Computed values

Task: estimate the PBE0 result for Al substituting for In (site 2 of 2) in In3GaAs2Sb2 in Pmm2 (1 in 12).
Answer: computed largest energy gap near the Fermi level 0.735 eV and computed energy gap between occupied and unoccupied states 0.735 eV

Q: What does r²SCAN+rVV10 give for a neutral O vacancy (site 2 of 4) in AlGa2Li3O6 in Cm (supercell size: 36 atoms)?
A: The computed largest energy gap near the Fermi level is 2.094 eV and the computed energy gap between occupied and unoccupied states is 2.094 eV.